DFT-r2SCAN run on (011̄5)-oriented Co₃Ni₂ surface (R3̄m, No. 166) finished: surface energy per unit area = 2.3 J m⁻²
DFT-r2SCAN run on (001)-oriented W₄MoO₁₂ surface (C2/m, No. 12) finished: electron work function = 4.2 eV
DFT-r2SCAN run on (112)-oriented Y₂ZnSi₃ surface (Fddd, No. 70) finished: electron work function = 4.1 eV
DFT-r2SCAN run on AuAl (Pnma), (110) surface finished: electron work function = 4.4 eV
DFT-r2SCAN run on V₂CP MAX phase (P6₃/mmc, No. 194) finished: shear modulus G = 164 GPa, Young's modulus (Y) = 400 GPa
PBEsol+DMFT at 600 K with a fixed double counting run on MnFe₃Ga (P2₁/m, No. 11) finished: magnetic-ion PDOS normalized to the total DOS at the poorer DMFT gap edge (0 when the gap is absent or determined by a wide band) = 0.00 %, average long-lived magnetic moment of the Mn atoms from DMFT = 3.04 μB
DFT-r2SCAN run on (101)-oriented chalcopyrite cadmium tin arsenide surface (I4̄2d, No. 122) finished: surface energy per unit area = 0.6 J m⁻²
DFT-r2SCAN run on Tb4Rh7Sb6 (Im-3m), (110) surface finished: surface energy per unit area = 1.3 J m⁻²
DFT-r2SCAN run on Dy₃Fe₆Ge₅ (Immm, No. 71) finished: bulk elastic modulus = 105 GPa
diffusion Monte Carlo on cohesion (with LDA's fixed nodes, against r²SCAN) run on cubic Ca₃PCl₃ finished: ΔE_coh (DMC − DFT) = -0.15 eV per atom
DFT-r2SCAN run on Ba₂RhO₄ (I4/mmm, No. 139) (remark: the magnetic order is undecided) finished: magnetization M = 0.2 Bohr magnetons per atom
r²SCAN+rVV10 run on Ge₃Se₄ (C2/m, No. 12) finished: V/N = 23 A^3/atom
DFT-r2SCAN run on BaPtIn₂ (Cmcm, No. 63) finished: V/N = 27 A^3/atom
DFT-r2SCAN run on SrCa5O6 (C2/m) finished: calculated electronic band gap = 4.1 eV
DFT-HSE06 run on Ag₂CdSnSe₂S₂ (C2, No. 5) finished: calculated electronic band gap = 1.0 eV
DFT-r2SCAN run on KFeAlH₆ (Imma, No. 74) finished: theoretical weight loss on complete H₂ release = 4.73 %